When zirconium scandium cobalt silicide (ZrScCo4Si4) in No. 65 is calculated with GGA-PBEsol, the formation energy is -0.87 eV/atom.
We ran LDA on Cs4ClF3 in No. 221 and found that its formation energy is -2.56 eV/atom.
We ran GGA-PBEsol on Zr3CN2 in P-3m1 and found that its formation energy is -1.65 eV/atom.
We ran PET-OMat-S (machine-learned potential) on TiNbCN in No. 156 and found that its formation energy is -0.75 eV/atom.
We ran GGA-PBEsol on PbGeO4 in I41md and found that its formation energy is -1.26 eV/atom.
We ran WC on silver bismuth disulfide in No. 166 (remark: doubtful: it includes the strain energy of another functional's geometry) and found that its formation energy is -0.26 eV/atom. Measurements on AgBiS2 (phase not stated) find a formation enthalpy of -118.6 kJ/mol (298 K, EMF).
When 3C-silicon carbide in No. 216 is calculated with GGA-PBEsol, the formation energy is -0.27 eV/atom. Experiment gives it a formation enthalpy of -65 kJ/mol (cubic).
We ran GGA-PBEsol on ScAuGe in P63mc and found that its formation energy is -0.80 eV/atom.
When the Ti-Ag-In compound TiAg2In in No. 225 is calculated with rev-vdW-DF2 (remark: doubtful: it includes the strain energy of another functional's geometry), the formation energy is 0.01 eV/atom.
When lead tin selenide (Pb2SnSe3) in No. 139 is calculated with GGA-PBE (remark: doubtful: it includes the strain energy of another functional's geometry), the formation energy is -0.51 eV/atom.
We ran GGA-PBEsol on HfMoCN in No. 156 and found that its formation energy is -0.70 eV/atom.
We ran r²SCAN on hexagonal niobium diboride and found that its formation energy is -0.76 eV/atom. Measurements on NbB2 (P6/mmm) find a formation enthalpy of -246.9 kJ/mol (hexagonal).